InSr$_{2}$Ge in #11 | r2SCAN meta-GGA | E$_{f}$: -0.64 eV per atom
PdCoMn$_{2}$ in #123 | r2SCAN meta-GGA | C$_{11}$: 238 GPa | C$_{12}$: 120 GPa | C$_{13}$: 119 GPa | C$_{33}$: 220 GPa | C$_{44}$: 107 GPa | C$_{66}$: 110 GPa
MgCr4Se8 in F-43m | r2SCAN meta-GGA | C$_{11}$: 70.4 GPa | C$_{12}$: 41.5 GPa | C$_{44}$: 24.2 GPa
Sn$_{5}$Pt$_{4}$ in #194 | r2SCAN meta-GGA | L*: 78 | a*: 0.00 | CIE b*: -3 | CIELAB chroma: 3
FeBr$_{3}$ in #148 | HSE06 hybrid DFT | theoretical VBM–CBM gap: 2.27 eV
Ag$_{4}$Mg$_{2}$Ce in #139 | r2SCAN meta-GGA | main component V$_{zz}$ of the EFG tensor at Mg: 0.14 ×10²¹ V/m² | electric field gradient asymmetry η at the magnesium nucleus: 0.26 | absolute value of the nuclear quadrupole coupling constant of magnesium: 0.651 MHz | position of the highest-frequency peak in the magnesium NQR spectrum: 0.193 MHz | main component V$_{zz}$ of the EFG tensor at Ag: 5.98 ×10²¹ V/m² | electric field gradient asymmetry η at the silver nucleus: 0.15
Rh$_{6}$HfGe$_{3}$P in #187 | r2SCAN meta-GGA (remark: metallic, and in good metals electrons carry most of the heat) | Pugh's ratio B/G: 2.75 | longitudinal acoustic velocity: 5.49 km/s | transverse acoustic velocity: 2.72 km/s | average sound velocity: 3.05 km/s | Debye temperature θ$_{D}$: 371 K | glass limit of κ$_{lat}$: 1.0 W/m·K
CrB6H16 in P-1 | r²SCAN + SOC | magnetic anisotropy constant K: 0.33 MJ/m³ | magneto-crystalline anisotropy energy E$_{MCA}$: 0.38 meV per magnetic atom | anisotropy field: 3.3 T | hardness parameter κ: 2.55 | BH_max limit: 13 kJ/m³ | net spin magnetization: 0.25 T
edenharterite (PbTlAs$_{3}$S$_{6}$) | r²SCAN shifted to the HSE06 gap | index of refraction for a-polarized light (589 nm): 3.19 | refractive index along the b axis at 589 nm: 3.23 | RI at 589 nm (along c): 2.95
Zn$_{3}$CuLa$_{2}$ in #69 | r2SCAN meta-GGA | average net Bader charge per La atom: 1.34 e | average net Bader charge per Cu atom: -0.77 e | average net Bader charge per Zn atom: -0.64 e
PbVO$_{6}$P in #14 | r2SCAN meta-GGA | energy separation between the two highest valence bands: 0.00 eV
Ag7Al in P4/mmm | r2SCAN meta-GGA | average volume per atom: 17.0 Å3/atom